Simulation summary

1. magnesium oxide (Fm-3m), substitutional Ag impurity at the Mg site, charge +2, spin 1/2, about D4h symmetry, nucleus: Mg with 6 O at 2.05 to 2.17 Å, 3.03 Å from the atom with the most spin, mean of 8 alike: DD-PBE0 on HSE06 geometries (remark: the isotropic part lacks core polarization) isotropic HFCC of magnesium-25 0.77 MHz, ²⁵Mg axial hyperfine parameter b (A∥ = a + 2b) -0.09 MHz